## In5Sn (space group R32), (10-10) surface, 6.6 Å film
HSE06 results
theoretical band gap E_g: 0.00 eV

## Sc3ZnAl2 (space group No. 123)
r2SCAN+D3(BJ)-ATM+SOC results
DOS near E_F (about ±0.4 eV): 0.502 states/eV per atom

## Au5Ag5Al2 (space group No. 12), mercury atom occupying an aluminum lattice site (Hg_Al), substitution level 1/6
HSE06 results
substitution energy: 0.67 eV

## Cu4ZnSn (space group No. 216), cadmium atom occupying a tin lattice site (Cd_Sn), substitution level 1/4
MS-PBEl results
DOS near E_F (about ±0.4 eV): 0.349 states/eV per atom

## Zr3S2Te2Se2 (space group No. 1)
r2SCAN+D3(BJ) results
ρ_calc: 5.128 g/cm3
mean distance to the closest neighbouring atom: 2.660 Å
lattice constant a: 6.599 Å
unit-cell edge length b: 6.605 Å
cell parameter along the c axis: 7.340 Å
mean Se–neighbor distance (3 nearest neighbors): 2.694 Å

## AgSi2P3 (space group Cm)
SevenNet-l3i5 (machine-learned potential) results
V/N: 19.4 Å³ per atom

## MgScRhZn (space group No. 216)
MACE-MPA-0 (machine-learned potential) results
V/N: 16.9 Å³ per atom

## KNaCu2Te2 (11-20) surface (space group No. 164), d_slab = 8.8 Å
LDA results
EA: 2.98 eV